Calculations on the reaction C3H9OSi* + H2O → C3H10OSi + OH* at a full inhibitor layer of (dimethylamino)trimethylsilane (bound by SiMe3(NMe2) + H* → SiC3H9* + C2H7N; 2.5 per nm²) on model Ru native oxide: disordered RuO2 overlayer on Ru(0001), 3.8 OH per nm² (1.57 nm² surface unit cell) with r2SCAN+rVV10 (remark: this method missed its lab check on layers' densities and losses; one patch of a glass that a learned potential made) yield a reaction energy (from the separated reactants to the separated products) of 0.67 eV.

Calculations on the reaction C6H6N* + H* → aniline at a full inhibitor layer of aniline (bound by aniline + OH* → C6H6N* + H2O; 3.3 per nm²) on OH-terminated hexagonal La2O3(0001) at a coverage of 10.0 OH nm⁻² (1.20 nm² surface unit cell) with transition-state theory on ωB97M-V//r2SCAN+rVV10 (remark: r2SCAN+rVV10 missed its lab check on layers' densities and losses; other bonds change too; the slab has a lower form; the surface has many forms, and lower ones may exist) yield a Arrhenius activation energy of desorption of the gaseous product (250 °C) of 1.02 eV and a log10 of the rate constant of desorption of the gaseous product in s⁻¹ (250 °C) of 8.1.

With r2SCAN+rVV10, we obtain for the reaction HfCp(OMe)3 → C8H13HfO3* + H* (by C-H scission, with the H going to the surface's N; HfCp(OMe)3 = (cyclopentadienyl)trimethoxohafnium) on pristine cubic TaN(100), distorted (1.54 nm² surface unit cell) (remark: this method missed its lab check on barriers; the ideal slab's distortion is peculiar to this cell) an activation barrier (from the adsorbed state) of 1.29 eV.

With optB88-vdW//r2SCAN+rVV10, we obtain for the reaction F* + MoO2Cl2 → MoO2FCl2* (bound by one of its O in the place of that F) on amorphous HfO2 surface with 6.7 F atoms per nm² (1.19 nm² surface unit cell) (remark: r2SCAN+rVV10 missed its lab check on barriers; a lower path may exist; one patch of a glass that a learned potential made; the slab has a lower form) a transition-state energy (relative to the separated reactants) of -0.19 eV.

Calculations on the reaction Ru(tmm)(CO)3 → Ru(tmm)(CO)2* + CO* (Ru(tmm)(CO)3 = tricarbonyl(trimethylenemethane)ruthenium) at a full inhibitor layer of acetic acid (bound by AcOH → C2H3O* + O* + ½ H2; 3.9 per nm²), less one molecule per cell, on clean molybdenum (110) surface (1.54 nm² supercell, gas pressure 10 Pa) with transition-state theory on rev-vdW-DF2//r2SCAN+rVV10 (remark: not checked against measurements; from a constrained structure, not a true saddle; the inhibitors move aside, over an unknown barrier; the top is only an upper limit; the top may be a constrained point on the way into the layer; with estimated vibrations) yield a log10 of the rate constant of the reaction from the adsorbed state in s⁻¹ (250 °C) of -0.9.

Calculations on the reaction Rh(acac)3 → C15H20O6Rh* + H* (by C-H scission; Rh(acac)3 = tris(acetylacetonato)rhodium) at a full inhibitor layer of aniline (bound by aniline → C6H6N* + ½ H2; 1.9 per nm²) on clean ruthenium (0001) surface (1.57 nm² surface unit cell) with r2SCAN+rVV10 yield a reacting C-H distance at the transition state of 1.32 Å, a reacting H-Ru distance at the transition state of 1.78 Å and a reacting C-Ru distance at the transition state of 2.26 Å.

With rev-vdW-DF2//r2SCAN+rVV10, we obtain for the reaction O-[C6H11]* + MoO2Cl2 → O-MoOCl2(O[C6H11])* at a full inhibitor layer of 3-hexyne (bound by hexyne + H* → C6H11*; 2.8 per nm²) on wurtzite-structure (B4) CoO(0001) with 5.7 bridging OH per nm², standing in for the native oxide of cobalt (1.40 nm² surface unit cell) (remark: not checked against measurements; an unconfirmed saddle; its electronic state is in doubt; this method nearly closes the oxide's gap) a transition-state energy (relative to the separated reactants) of 0.65 eV and an activation barrier (from the adsorbed state) of 1.13 eV.

With r2SCAN+rVV10, we obtain for the reaction [C4H9O3P]H* + MoO2Cl2 → [C4H9O3P]MoOCl2(OH)* at a full inhibitor layer of butylphosphonic acid (bound by BuPO3H2 → PC4H10O3* + ½ H2; 5.4 per nm²) on bare Co(0001) (1.47 nm² cell) (remark: an unconfirmed saddle) a reacting H-O distance at the transition state (shorter of two) of 0.99 Å, a reacting H-O distance at the transition state (longer of two) of 1.73 Å and a reacting Mo-O distance at the transition state of 2.79 Å.

Calculations on the reaction Ru(EtCp)* + H2 → RuH* + EtCpH on amorphous WO3 with 4.1 OH per nm² (a model of tungsten's native oxide), carrying the product of O-H* + Ru(EtCp)(NC4H4) → O-Ru(EtCp)* + pyrrole (1.46 nm² supercell, gas pressure 10 Pa) with transition-state theory on HSE06-D3(BJ)//r2SCAN+rVV10 (remark: not checked against measurements; a lower path may exist; includes a rearrangement of the surface; one patch of a glass that a learned potential made; the reference surface relaxed to a lower form; with estimated vibrations) yield a Arrhenius activation energy of the reaction from the adsorbed state (250 °C) of 1.51 eV, a log10 of the rate constant of the reaction from the adsorbed state in s⁻¹ (250 °C) of -1.5 and a log10 of the forward rate per site in s⁻¹, ignoring the reverse reaction (250 °C) of -6.6.

Calculations on the reaction Ru(tmm)(CO)3 → C7H5O3Ru* + H* (by C-H scission; Ru(tmm)(CO)3 = tricarbonyl(trimethylenemethane)ruthenium) at a full inhibitor layer of aniline (bound by aniline → C6H6N* + ½ H2; 3.0 per nm²) on bare Rh(111) (0.99 nm² cell, gas at 10 Pa) with transition-state theory on rev-vdW-DF2//r2SCAN+rVV10 (remark: not checked against measurements; assumes that the H is carried off; its electronic state is in doubt; r2SCAN+rVV10's magnetism here may be an artefact; with estimated vibrations) yield a log10 of the net rate per site in s⁻¹, ignoring competing reactions (150 °C) of -16.7, a log10 of the net rate per site in s⁻¹, ignoring competing reactions (250 °C) of -14.0 and a log10 of the net rate per site in s⁻¹, ignoring competing reactions (350 °C) of -12.1.

With transition-state theory on r2SCAN+rVV10, we obtain for the reaction Mo(cht)(CO)3 → C10H7MoO3* + H* (by C-H scission; Mo(cht)(CO)3 = tricarbonyl(cycloheptatriene)molybdenum) at a full inhibitor layer of 3-hexyne (bound by hexyne → C6H9* + ½ H2; 3.4 per nm²) on clean tungsten (110) surface (1.48 nm² supercell, gas pressure 10 Pa) (remark: not checked against measurements; assumes that the H is carried off; from a constrained structure, not a true saddle; the top may be a constrained point on the way into the layer; with estimated vibrations) a log10 of the net rate per site in s⁻¹, ignoring competing reactions (150 °C) of -30.9, a log10 of the net rate per site in s⁻¹, ignoring competing reactions (250 °C) of -25.9 and a log10 of the net rate per site in s⁻¹, ignoring competing reactions (350 °C) of -22.4.

With transition-state theory on r2SCAN+rVV10, we obtain for the reaction [C6H5O]* + MoCl5 → Cl* + [C6H5O]MoCl4 at a full inhibitor layer of phenol (bound by phenol → C6H5O* + H*; 1.7 per nm²) on amorphous Si3N4 with 4.3 NH2 and 4.3 NH per nm² (1.16 nm² cell, gas at 10 Pa) (remark: not checked against measurements; from a constrained structure, not a true saddle; its edge-sharing tetrahedra may be unusually reactive; one patch of a glass that a learned potential made; the slab has a lower form; with estimated vibrations) a log10 of the prefactor of the reaction from the adsorbed state in s⁻¹ (400 °C) of 13.2 and a log10 of the rate constant of the reaction from the adsorbed state in s⁻¹ (400 °C) of -2.3.

With RPBE//r2SCAN+rVV10, we obtain for the reaction LaCp3 → C15H14La* + H* (by C-H scission, on the surface's metal atoms; LaCp3 = tris(cyclopentadienyl)lanthanum) on bare TiN(100) (1.16 nm² cell) (remark: not checked against measurements) a reaction energy (from the separated reactants to the adsorbed products) of 0.86 eV.

Calculations on tetrakis(dimethylamido)zirconium adsorbed on a full inhibitor layer of butanethiol (bound by BuSH + OH* → C4H9S* + H2O; 3.0 per nm²) on hydroxylated monoclinic ZrO2(-111), with 4.5 bridging OH per nm² (1.33 nm² cell, gas at 10 Pa) with transition-state theory on HSE06-D3(BJ)//r2SCAN+rVV10 (remark: not checked against measurements; with estimated vibrations) yield a log10 of the equilibrium fractional coverage by the intact molecule, ignoring reactions (250 °C) of -12.4.

With transition-state theory on r2SCAN+rVV10, we obtain for the reaction Ge-H* + Hf(NMe2)4 → Ge-Hf(NMe2)3* + HNMe2 (Hf(NMe2)4 = tetrakis(dimethylamido)hafnium) on Ge(100)-(2×1):H with one H per dimer atom (1.28 nm² supercell, gas pressure 10 Pa) (remark: this method missed its lab check on sticking probabilities) a Arrhenius activation energy of the reaction from the adsorbed state (250 °C) of 0.28 eV, a log10 of the prefactor of the reaction from the adsorbed state in s⁻¹ (250 °C) of 12.6, a log10 of the rate constant of the reaction from the adsorbed state in s⁻¹ (250 °C) of 9.9, a log10 of the reverse rate constant in s⁻¹ (250 °C) of 11.0 and a log10 of the reaction probability per collision (250 °C) of -3.3.

With optB88-vdW//r2SCAN+rVV10, we obtain for the reaction Si-H* + Hf(NEtMe)4 → Si-Hf(NEtMe)3* + HNEtMe (Hf(NEtMe)4 = tetrakis(ethylmethylamido)hafnium) on NH2- and H-passivated Si(100)-(2×1) with one of each on every dimer and the NH2 groups lined up on a single side of the row (1.18 nm² surface unit cell) (remark: not checked against measurements) a reaction energy (from the separated reactants to the adsorbed products) of -0.48 eV, a reaction energy (from the separated reactants to the separated products) of -0.09 eV, a reaction energy (from the separated reactants to the separated products, with the surface annealed) of -0.51 eV and a desorption energy of the gaseous product of 0.39 eV.